| Formula | Symmetry | Method | Remark | E_form [eV atom⁻¹] |
|---|---|---|---|---|
| Ag4Pt7 | C2/m | PET-OMAD-S (machine-learned potential) | - | 0.00 |
| Y5RhPd4 | P4/mmm | vdW-DF3-opt2 | doubtful: it includes the strain energy of another functional's geometry | -0.89 |
| Zr2RuGe2 | P4/mbm | r2SCAN | - | -0.82 |
| Ru3TiSc2Li2O12 | P1 | PBEsol | doubtful | -2.16 |
| CuPt5PdCo4Fe | Pm | r2SCAN+rVV10 | doubtful: it includes the strain energy of another functional's geometry | -0.16 |
| CuAg3 | P4/nmm | mBEEF | doubtful: it includes the strain energy of another functional's geometry | 0.04 |
| Ga2Zn2MgBa | P-3m1 | PBEsol | - | -0.31 |
| ScNbCo2Sb2 | Pmn21 | HSE06 | - | -0.58 |